## SnO(SO4) [C2/c]
r2SCAN results
root-mean-square displacement of Sn along one axis at 0 K: 0.033 Å
root-mean-square displacement of S along one axis at 0 K: 0.040 Å
root-mean-square displacement of O along one axis at 0 K: 0.062 Å

## monoclinic Lu2WO6(001) grown on B3 AlSb(110)
r2SCAN+rVV10 results
work per unit area to separate the interface into two free surfaces: 1.00 J/m²

## orthorhombic ordered MgSe0.75S0.25 [Pmn21]
r2SCAN results
powder d_eff: 1.15 pm/V

## rhombohedral Bi3InTe6 [R3m]
r2SCAN + SOC results
remark: The undoped crystal's own electrons and holes change the coefficient by 10 μV/K or more up to 10¹⁹ per cm³ at 300 K, up to 10²⁰ at 600 K and up to 10²⁰ at 900 K, and the second set's often at heavier doping and lower temperature too. Those values, of which some even have their sign reversed, hang on the gap, and on giving electrons and holes the same relaxation time. r2SCAN usually makes a gap too narrow. HSE06 gives these bands a gap of 0.03 eV
Seebeck coefficient along c at zero doping and T = 900 K: -20 uV/K

## Ti5Zn2 [C2/m]
r2SCAN results
electron population outside the atomic regions per formula unit: 0.33

## orthorhombic Sr2MnGaTe5 [Cmc21]
r2SCAN+rVV10 results
rms displacement of Sr along the a axis at 298 K: 0.109 Å
RMS atomic displacement (Sr, b axis, 298 K): 0.144 Å
Sr c-axis RMS displacement at 298 K: 0.147 Å
rms displacement of Mn along the a axis at 298 K: 0.127 Å
RMS atomic displacement (Mn, b axis, 298 K): 0.145 Å
Mn c-axis RMS displacement at 298 K: 0.133 Å

## tetragonal CrNi9Si2 [P4/mmm]
r2SCAN + SOC results
magneto-crystalline anisotropy energy density K_MCA: -0.037 MJ/m³
magnetocrystalline anisotropy energy: -0.030 meV per magnetic atom

## Mg3Pt2Zn4 [P-3m1]
r2SCAN results
V_zz at the Pt nucleus: -1.09 ×10²¹ V/m²
electric field gradient asymmetry η at the platinum nucleus: 0.00

## Cs4Fe2O5 [C2/c]
r2SCAN + SOC results
Fe orbital magnetic moment (spin quantization axis along [−0.96 0 1]): 0.017 Bohr magnetons
Fe orbital magnetic moment (spin quantization axis along [1 0 0.93]): 0.017 Bohr magnetons

## BaAu2Al [P63/mmc]
r2SCAN results
magnitude of the Au quadrupole coupling constant: 354 MHz
maximum gold nuclear quadrupole resonance (NQR) frequency: 177 MHz

## monoclinic Y4GaSn [C2/c]
r2SCAN results
electric field gradient asymmetry η at the gallium nucleus: 0.12
electric field gradient asymmetry η at the tin nucleus: 0.17

## GaxFe1−xN (x = 0.75) [F-43m], substitutionally disordered alloy
HSE06 results
theoretical E_gap: 2.79 eV

## tetragonal Cu2CrTe4 [P-42m]
r2SCAN + SOC results
Te orbital moment for magnetization along the c axis: 0.027 Bohr magnetons
Te orbital moment for magnetization along the a axis: 0.018 Bohr magnetons

## tetragonal AgAlGeS4 [I-4]
r2SCAN results
root-mean-square displacement of Ag along one axis at 0 K: 0.053 Å
root-mean-square displacement of Al along one axis at 0 K: 0.053 Å
root-mean-square displacement of Ge along one axis at 0 K: 0.043 Å
root-mean-square displacement of S along one axis at 0 K: 0.054 Å

## orthorhombic ordered Ba0.5Sr0.5Zn [Pmc21]
r2SCAN results
Ba 5d partial density of states at the Fermi level per eV per Ba atom: 0.60
Sr 4d partial density of states at the Fermi level per eV per Sr atom: 0.39
Zn 3d partial density of states at the Fermi level per eV per Zn atom: 0.003

## CoPt12In3 [P4/mmm]
r2SCAN + SOC results
Co orbital moment for magnetization along the c axis: 0.055 Bohr magnetons
m_orb(Co) for M ∥ [110]: 0.048 Bohr magnetons

## tetragonal TaW [P4/nmm]
r2SCAN results
energy of the lowest-lying plasmon: 22.92 eV
width of the photon-energy range with hyperbolic dispersion: 0.00 eV

## rhombohedral Mn2ZnC [R3m]
r2SCAN + SOC results
magneto-crystalline anisotropy energy density K_MCA: 0.33 MJ/m³
magnetocrystalline anisotropy energy: 0.048 meV per magnetic atom

## tetragonal LaAuSb2 [P4/nmm]
RPBE results
isotropic shear modulus: 26.9 GPa
isotropic Young's modulus: 70.1 GPa
aggregate Poisson's ratio: 0.305
second-order elastic constant C11: 102 GPa
second-order elastic constant C12: 42.0 GPa
second-order elastic constant C13: 45.7 GPa

## monoclinic Mg2Ir2Ge [C2/c]
r2SCAN results
magnitude of the Ir quadrupole coupling constant: 568 MHz
maximum iridium nuclear quadrupole resonance (NQR) frequency: 289 MHz

## K6Si2O7 [P21/c], C on O's site, site 2a at 0 0 0
r2SCAN with HSE06 band edges results
(+2/+1) thermodynamic transition level above the valence band edge: 0.71 eV

## C49 ZrSi2(010) grown on cubic Cu3VS4(100)
r2SCAN+rVV10 results
dipole potential step across the interface: -1.09 eV

## monoclinic Sc3AuSi3 [C2/m]
r2SCAN results
V_zz at the Au nucleus: 15.6 ×10²¹ V/m²
electric field gradient asymmetry η at the gold nucleus: 0.26
magnitude of the Au quadrupole coupling constant: 206 MHz
maximum gold nuclear quadrupole resonance (NQR) frequency: 104 MHz

## monoclinic Ti8Ir2Ga [C2/m]
r2SCAN results
V_zz at the Ir nucleus: 4.52 ×10²¹ V/m²
electric field gradient asymmetry η at the iridium nucleus: 0.06
magnitude of the Ir quadrupole coupling constant: 89.2 MHz
maximum iridium nuclear quadrupole resonance (NQR) frequency: 44.6 MHz

## Zn2GaPN4 [I-4], Mn on Zn's site, site 2a at 0 0 0, in equilibrium with the phases into which the crystal would decompose
r2SCAN with HSE06 band edges results
E_form (E_F at midgap): 0.48 eV

## PdAuSb [I4mm]
r2SCAN results
magnitude of the Au quadrupole coupling constant: 173 MHz
maximum gold nuclear quadrupole resonance (NQR) frequency: 86.4 MHz

## BiSnSbO6 [P-31c], Al on Sn's site, in the growth that favours it most
r2SCAN with HSE06 band edges results
remark: further charges may be stable
defect formation energy of the +1 charge state for E_F at the valence band edge: 2.56 eV

## triclinic Tl2HgZn2I6 [P-1]
r2SCAN+rVV10 results
V_zz at the Hg nucleus: 3.21 ×10²¹ V/m²
electric field gradient asymmetry η at the mercury nucleus: 0.83
magnitude of the Hg quadrupole coupling constant: 30.0 MHz
maximum mercury nuclear quadrupole resonance (NQR) frequency: 16.6 MHz

## InSbS [C2/m], S vacancy
DD-RSH-CAM results
remark: further charges may be stable
(0/-2) thermodynamic transition level above the valence band edge: 1.34 eV
(0/-2) thermodynamic transition level below the conduction band edge: 0.18 eV

## orthorhombic AgAlTeSe [I212121]
r2SCAN+rVV10 results
root-mean-square displacement of Ag along one axis at 298 K: 0.186 Å
root-mean-square displacement of Al along one axis at 298 K: 0.117 Å
root-mean-square displacement of Te along one axis at 298 K: 0.126 Å
root-mean-square displacement of Se along one axis at 298 K: 0.128 Å

## tetragonal La2MnPt9 [P4/mmm]
r2SCAN + SOC results
Mn orbital moment for magnetization along the a axis: 0.029 Bohr magnetons
μ_orb of Mn (spins ∥ b): 0.025 Bohr magnetons

## trigonal Mg2Ga2Te5 [P-3m1]
r2SCAN+rVV10 and r2SCAN results
m_pol (holes): 1.9 m₀